Simulation summary

Task: estimate the RPBE ΔSCF on r²SCAN+rVV10 geometries result for a surface Ru atom (bonded to 9 Ru, and to 2 O of the adsorbate; 1.1 Å below the adsorbate-free surface's top heavy atom) beside reacted O2 (split into 2 × O (on Ru)) on Ru(0001) surface with a 1/4 ML p(2×2) oxygen adlayer in hcp hollow sites (at a coverage of 0.99/nm²) (remark: other products may be lower).
Answer: ruthenium 3d5/2 electron binding energy below the Fermi level after calibration against a single experimental peak 280.12 eV and ΔBE(Ru 3d5/2) vs. the substrate peak 0.12 eV

Q: What does PBEsol ΔSCF on r²SCAN+rVV10 geometries give for a surface Ru atom (bonded to 6 Al and 4 Ru, and to Cl of the adsorbate; 0.2 Å above the adsorbate-free surface's top heavy atom; one of 3 alike) beside intact adsorbed SnCl4 on bare (110) face of RuAl (at a coverage of 1.00/nm²) (remark: its lab check passed, but had no case like this; partly dissociated, with a bond stretched by over 18%; its calibration, in a metal, may not carry over; at best metastable, as a reacted form is lower)?
A: The ruthenium 3d5/2 electron binding energy below the Fermi level after calibration against a single experimental peak is 278.86 eV.